DFT results

Compound, Functional, Remark, Result
non-crystalline Se39As37Te24, r2SCAN+rVV10, a learned potential made the glass, density (d) 4.857 g/cm^3; modulus of elasticity 17.5 GPa; mean coordination number 2.40; average bond distance 2.519 angstrom; energy of formation 0.0198 eV atom⁻¹
non-crystalline HfO2-Al2O3-ZrO2-Ta2O5 (molar ratio 68.2:9.1:18.2:4.5), r2SCAN+rVV10, a learned potential made the glass, density (d) 7.887 g/cm^3; modulus of elasticity 145 GPa; average number of nearest neighbors per cation 6.07; average bond distance 2.066 angstrom; energy of formation -3.57 eV atom⁻¹
non-crystalline In0.82Sn0.18O1.59, r2SCAN+rVV10, a learned potential made the glass, density (d) 6.841 g/cm^3; modulus of elasticity 110 GPa; average number of nearest neighbors per cation 5.65; average bond distance 2.140 angstrom; energy of formation -1.78 eV atom⁻¹
non-crystalline Zr0.61Hf0.39O0.8N0.8, r2SCAN+rVV10, a learned potential made the glass, density (d) 7.278 g/cm^3; modulus of elasticity 152 GPa; average number of nearest neighbors per cation 5.86; average bond distance 2.146 angstrom; energy of formation -2.64 eV atom⁻¹
non-crystalline Si0.92Al0.08O0.88N0.72, r2SCAN+rVV10, a learned potential made the glass, density (d) 2.730 g/cm^3; modulus of elasticity 154 GPa; average number of nearest neighbors per cation 4.01; average bond distance 1.698 angstrom; energy of formation -2.01 eV atom⁻¹
amorphous Zr77Ge5Te18 oxide, r2SCAN+rVV10, a learned potential made the glass, density (d) 5.336 g/cm^3; modulus of elasticity 101 GPa; average number of nearest neighbors per cation 5.89; average bond distance 2.093 angstrom; energy of formation -3.09 eV atom⁻¹
non-crystalline SnO2-GeO2-Ga2O3-HfO2 (molar ratio 53.8:29:7.5:9.7), r2SCAN+rVV10, a learned potential made the glass, density (d) 6.138 g/cm^3; modulus of elasticity 109 GPa; average number of nearest neighbors per cation 5.45; average bond distance 1.999 angstrom; energy of formation -1.92 eV atom⁻¹
non-crystalline HfO2-Al2O3 (molar ratio 67.5:32.5), r2SCAN+rVV10, a learned potential made the glass, density (d) 7.044 g/cm^3; modulus of elasticity 169 GPa; average number of nearest neighbors per cation 5.65; average bond distance 1.987 angstrom; energy of formation -3.51 eV atom⁻¹
non-crystalline Al2O3-Sc2O3-HfO2 (molar ratio 28.7:26.4:45), r2SCAN+rVV10, a learned potential made the glass, density (d) 5.543 g/cm^3; modulus of elasticity 143 GPa; average number of nearest neighbors per cation 5.57; average bond distance 2.016 angstrom; energy of formation -3.57 eV atom⁻¹
non-crystalline Se36As30Ge17Te17, r2SCAN+rVV10, a learned potential made the glass, density (d) 4.649 g/cm^3; modulus of elasticity 18.7 GPa; mean coordination number 2.65; average bond distance 2.482 angstrom; energy of formation -0.0398 eV atom⁻¹
non-crystalline Ta2O5-Al2O3-TiO2 (molar ratio 60.2:25:14.8), r2SCAN+rVV10, a learned potential made the glass, density (d) 6.558 g/cm^3; modulus of elasticity 105 GPa; average number of nearest neighbors per cation 5.32; average bond distance 1.925 angstrom; energy of formation -3.08 eV atom⁻¹
non-crystalline HfO2-SiO2-Lu2O3 (molar ratio 88.7:8.2:3.1), r2SCAN+rVV10, a learned potential made the glass, density (d) 8.881 g/cm^3; modulus of elasticity 136 GPa; average number of nearest neighbors per cation 6.17; average bond distance 2.088 angstrom; energy of formation -3.66 eV atom⁻¹